First-principles data

formula, space group, system, method, result
TiHfOS, No. 160, -, r2SCAN meta-GGA, basal-plane ρλ 11.48 10⁻¹⁶ Ω m²; ρ × λ parallel to the c axis 19.50 10⁻¹⁶ Ω m²
BaAgAu2Zn, I-4m2, -, GGA-PBEsol, basal-plane ρλ 15.20 10⁻¹⁶ Ω m²; ρ × λ parallel to the c axis 14.66 10⁻¹⁶ Ω m²; νH 0.426; polycrystalline longitudinal elastic wave velocity vl 2.806 km/s; vt (polycrystal) 1.006 km/s; Debye temperature (elastic) 119.9 K
niobium metal (Nb), -, -2% isotropic strain within the (001) plane, SG4, basal-plane ρλ 3.720 10⁻¹⁶ Ω m²; ρ × λ parallel to the c axis 3.881 10⁻¹⁶ Ω m²; strain energy Es 13.12 meV/atom; avg. in-plane stress (+ = tension) -5.747 GPa
TiAg₂Sb (titanium silver antimonide), No. 123, -, r2SCAN meta-GGA, basal-plane ρλ 11.98 10⁻¹⁶ Ω m²; ρ × λ parallel to the c axis 41.97 10⁻¹⁶ Ω m²
Zr2Nb2Pd, I4/mmm, -, GGA-PBEsol, basal-plane ρλ 8.584 10⁻¹⁶ Ω m²; ρ × λ parallel to the c axis 13.81 10⁻¹⁶ Ω m²; νH 0.360; polycrystalline longitudinal elastic wave velocity vl 4.990 km/s; vt (polycrystal) 2.333 km/s; Debye temperature (elastic) 295.7 K
rock-salt lanthanum monoxide, No. 225, -1.5% isotropic strain within the (001) plane, r2SCAN meta-GGA, basal-plane ρλ 8.544 10⁻¹⁶ Ω m²; ρ × λ parallel to the c axis 8.804 10⁻¹⁶ Ω m²; strain energy Es 7.433 meV/atom; avg. in-plane stress (+ = tension) -4.862 GPa
Au, Fm-3m, -1.5% uniaxial strain along [001], GGA-PBEsol, basal-plane ρλ 8.322 10⁻¹⁶ Ω m²; ρ × λ parallel to the c axis 8.484 10⁻¹⁶ Ω m²
Sc₂SiSe, No. 123, -, r2SCAN meta-GGA, basal-plane ρλ 32.71 10⁻¹⁶ Ω m²; ρ × λ parallel to the c axis 34.35 10⁻¹⁶ Ω m²
intermetallic TiVW₂, No. 123, -, GGA-PBEsol, basal-plane ρλ 4.555 10⁻¹⁶ Ω m²; ρ × λ parallel to the c axis 5.343 10⁻¹⁶ Ω m²
intermetallic TiGa₂Al, No. 119, lattice parameters set to ZrGa₂Al values, GGA-PBEsol, basal-plane ρλ 14.66 10⁻¹⁶ Ω m²; ρ × λ parallel to the c axis 17.06 10⁻¹⁶ Ω m²
intermetallic BaCaIrGa, No. 160, -, GGA-PBEsol, basal-plane ρλ 31.93 10⁻¹⁶ Ω m²; ρ × λ parallel to the c axis 37.25 10⁻¹⁶ Ω m²; νH 0.359; polycrystalline longitudinal elastic wave velocity vl 2.519 km/s; vt (polycrystal) 1.180 km/s; Debye temperature (elastic) 125.5 K
BaZn₂Sb (barium zinc antimonide), No. 99, -, GGA-PBEsol, basal-plane ρλ 27.50 10⁻¹⁶ Ω m²; ρ × λ parallel to the c axis 17.62 10⁻¹⁶ Ω m²